{"formula": "cubic Tl2Ru2O7", "sg": "Fd-3m", "xc": "r2SCAN meta-GGA", "density ρ [g/cm^3]": 9.00, "formation energy with respect to competing phases [meV/atom]": -6, "E_coh [eV/atom]": 4.37}
{"formula": "hexagonal Nb4SiC3", "sg": "P63/mmc", "xc": "r2SCAN meta-GGA", "density ρ [g/cm^3]": 7.19, "formation energy with respect to competing phases [meV/atom]": 57, "E_coh [eV/atom]": 7.27, "total DOS at the Fermi energy [per eV per atom]": 0.45}
{"formula": "Li2AuSn2", "sg": "I41/amd", "xc": "r2SCAN meta-GGA", "density ρ [g/cm^3]": 7.16, "formation energy with respect to competing phases [meV/atom]": -33, "E_coh [eV/atom]": 3.07, "total DOS at the Fermi energy [per eV per atom]": 0.252}
{"formula": "tetragonal Pt2HgCd", "sg": "I4/mmm", "xc": "r2SCAN meta-GGA", "density ρ [g/cm^3]": 16.88, "formation energy with respect to competing phases [meV/atom]": 45, "E_coh [eV/atom]": 3.43, "total DOS at the Fermi energy [per eV per atom]": 0.25}
{"formula": "orthorhombic chromium dioxide", "sg": "Pnma", "xc": "r2SCAN meta-GGA", "density ρ [g/cm^3]": 4.50, "formation energy with respect to competing phases [meV/atom]": 71, "E_coh [eV/atom]": 5.17, "total DOS at the Fermi energy [per eV per atom]": 0.19, "measured": "CrO2 (P42/mnm): density 4.9 g/cm³, cohesive energy 5.16 eV per atom"}
{"formula": "tetragonal BeTaBO5", "sg": "P4/nmm", "xc": "r2SCAN meta-GGA", "density ρ [g/cm^3]": 5.83, "formation energy with respect to competing phases [meV/atom]": 90, "E_coh [eV/atom]": 6.87}
{"formula": "CsAu4", "sg": "Fmmm", "xc": "rev-vdW-DF2", "density ρ [g/cm^3]": 9.37, "formation energy with respect to competing phases [meV/atom]": 70, "total DOS at the Fermi energy [per eV per atom]": 0.30}
{"formula": "orthorhombic Ta2BBi", "sg": "Cmcm", "xc": "r2SCAN meta-GGA", "density ρ [g/cm^3]": 13.03, "formation energy with respect to competing phases [meV/atom]": 180, "E_coh [eV/atom]": 6.34, "total DOS at the Fermi energy [per eV per atom]": 0.46}
{"formula": "tetragonal CaBeBCN", "sg": "P4/mbm", "xc": "r2SCAN meta-GGA", "density ρ [g/cm^3]": 2.72, "formation energy with respect to competing phases [meV/atom]": 14}
{"formula": "rock-salt rubidium hydride", "sg": "Fm-3m", "xc": "r2SCAN meta-GGA", "density ρ [g/cm^3]": 2.65, "formation energy with respect to competing phases [meV/atom]": -79, "E_coh [eV/atom]": 1.80, "measured": "density 2.59 g/cm³ (rock-salt), cohesive energy 1.82 eV per atom"}
{"formula": "monoclinic Bi3AsSe2", "sg": "C2/c", "xc": "r²SCAN+rVV10", "density ρ [g/cm^3]": 8.70, "formation energy with respect to competing phases [meV/atom]": 125, "E_coh [eV/atom]": 2.82, "total DOS at the Fermi energy [per eV per atom]": 0.50}
{"formula": "Ga4Si3O12", "sg": "I-42d", "xc": "r2SCAN meta-GGA", "density ρ [g/cm^3]": 4.81, "formation energy with respect to competing phases [meV/atom]": 51, "E_coh [eV/atom]": 5.61}
{"formula": "ScTi4N5", "sg": "R-3m", "xc": "r2SCAN meta-GGA", "density ρ [g/cm^3]": 5.19, "formation energy with respect to competing phases [meV/atom]": 2, "E_coh [eV/atom]": 6.66, "total DOS at the Fermi energy [per eV per atom]": 0.38}
{"formula": "CaInF3", "sg": "R3m", "xc": "r2SCAN meta-GGA", "density ρ [g/cm^3]": 4.01, "formation energy with respect to competing phases [meV/atom]": 104, "E_coh [eV/atom]": 4.62}
{"formula": "V3O4", "sg": "Fd-3m", "xc": "r2SCAN meta-GGA", "density ρ [g/cm^3]": 4.83, "formation energy with respect to competing phases [meV/atom]": 3, "E_coh [eV/atom]": 6.18}
{"formula": "triclinic Ba2Ta5Nb10O32", "sg": "P1", "xc": "r2SCAN meta-GGA", "density ρ [g/cm^3]": 6.96, "formation energy with respect to competing phases [meV/atom]": -2, "E_coh [eV/atom]": 7.03, "total DOS at the Fermi energy [per eV per atom]": 0.20}